{"compound": "La2NiPt4Ga3", "space_group": "P-4m2", "method": "DFT (r2SCAN)", "density of states at the Fermi level with spin-orbit coupling [per eV per atom]": 0.52}